r2SCAN predicts that AuTiV (#129) has an energy of formation of -0.28 eV/atom. r2SCAN gives Sr6SnO8 (Fm-3m) an energy of formation of -2.79 eV/atom. r²SCAN+rVV10 gives LiH2SeI (Pmma) an energy of formation of -0.53 eV/atom. r2SCAN gives CdGaLi3 (#11) an energy of formation of -0.29 eV/atom. r²SCAN+rVV10 predicts that Br4CuNa2 (#12) has an energy of formation of -1.17 eV/atom. r2SCAN predicts that CoInLa2Y (#123) has an energy of formation of -0.28 eV/atom. r2SCAN gives B3Nb4Sn (#194) an energy of formation of -0.59 eV/atom. r2SCAN predicts that AgCd3Cs4F12 (#139) has an energy of formation of -2.55 eV/atom.